{"formula": "Pb4SnS3Se2", "sg": "Imm2", "case": "(100) face, t_film = 8.4 Å", "xc": "DFT-PBEsol", "IP [eV]": 4.59}
{"formula": "ScBiO3", "sg": "P21/c", "case": "(001) face, t_film = 3.8 Å", "xc": "DFT (r2SCAN)", "IP [eV]": 6.20}
{"formula": "MgHf2O5", "sg": "Cmcm", "case": "(001) face, t_film = 10.4 Å", "xc": "DFT (LDA)", "IP [eV]": 5.75}
{"formula": "CsNaHgF6", "sg": "P312", "case": "(11-20) face, t_film = 8.9 Å", "xc": "DFT (LDA)", "IP [eV]": 7.95}